DFT-r2SCAN predicts that monoclinic Cd1 Hg1 S1 Se1 in Cm, no. 8 has a calculated VBM–CBM gap of 0.26 eV.
DFT-HSE06 gives orthorhombic B1 Pd1 Pt2(110) in Cmcm, no. 63 (t$_{film}$ = 9.7 Å) a calculated VBM–CBM gap of 0.00 eV.